With BEEF-vdW on rev-vdW-DF2 geometries, we obtain for an ordered monolayer of the phosphonic acid C6H2F5O3P (R-PO(OH)2 → RPO3H* + H*, R = pentafluorophenyl, H* on a surface anion) on uncoated wurtzite-phase ZnO (10-10) (molecules packed at 2.39 per nm², 2 to a cell) (remark: not checked against measurements; protons moved, so the layer isn't quite the equation's product) a reaction energy per molecule relative to the uncoated surface and gas-phase molecules (negative = favorable) of -3.30 eV.
With LAK on r2SCAN geometries, we obtain for an O atom (bonded to 1 In, 1 Ga and 1 Zn; to 2 In, 1 Ga and 1 Zn without the defect; 2.91 Å from the defect) at interstitial H (charge +1; as a hydroxyl; nearest metals Ga at 2.4 Å, In at 2.6 Å, Zn at 2.7 Å, Ga at 2.9 Å and Zn at 3.4 Å) in amorphous InGaZnO4 of low density (5.24 g/cm³) (remark: such values missed their lab check; a learned potential made the glass) an oxygen-17 quadrupolar coupling C_Q of 3.79 MHz.
With HISS, we obtain for N substituting for Si near the interface between SiO2 and Si(001) (2.9 Å deep on the Si side of interface 2, 4 Si bonds at the site) (remark: one site in one model; the same calculation in HSE06 missed its lab check) a Hubbard U of the defect level, U_eff, with q = 0 as the middle charge state of 0.96 eV.
With ωB97M-V//ωB97X-D3(BJ), we obtain for the gas-phase dissociative electron attachment e⁻ + Ti(NMe2)3(O2CH) → Ti(NMe2)3⁻ + O2CH (remark: not checked against measurements; a ground state's spin is unsure) an Eth (thermochemical, 0 K) of 4.90 eV.
Calculations on the reaction CF* → C* + F* on Ru(0001) precovered with 3.9 CN per nm² (1.02 nm² cell) with r2SCAN+rVV10//rev-vdW-DF2 (remark: the same calculation in rev-vdW-DF2 missed its lab check on clean surfaces' barriers) yield a reaction barrier measured from the adsorbed reactant of 1.17 eV, a reverse activation barrier from the separately adsorbed products of 1.16 eV and a difference in gas-referenced transition-state energy between the covered and clean surfaces (covered − clean) of 0.54 eV.
With r2SCAN, we obtain for amorphous W39Si23N38 with one added Zn atom (initial guess: largest voids, structure relaxed, mean across sites) (remark: this method missed its lab check; a learned potential made the glass; an estimate, as the glass settled further at some sites; the glass settled further at some sites; single hops understate the barrier to diffusion) a saddle-point solution energy of the lowest-barrier hop vs. bulk Zn of 1.62 eV.
Calculations on an O vacancy with 2 N in place of 2 O beside it near the interface of Al2O3 on As-terminated In0.5Ga0.5As(001) (1.0 Å inside the amorphous Al2O3 layer from interface 1, the top As-terminated (001) In0.5Ga0.5As face) with r2SCAN (remark: one site in one model; one charge is only metastable; includes a wider rearrangement of the stack; its depth differs with its charge; the same calculation in HSE06 missed its lab check) yield a thermodynamic charge transition level ε(0/-1) referenced to the In0.5Ga0.5As valence band maximum of 2.05 eV.
With HSE06 ΔSCF on r2SCAN geometries, we obtain for the complex formed by Si at the Hf position and Ba at the Hf position in monoclinic hafnia (charge -2, atom: Si with 5 O at 1.65 to 1.89 Å, part of the defect) (remark: such values missed their lab check; the frozen core may make Si's shifts 10 to 20% too large) a Si 2p core-level binding energy shift relative to substitutional Si on the Hf site in charge state 0 of -0.46 eV.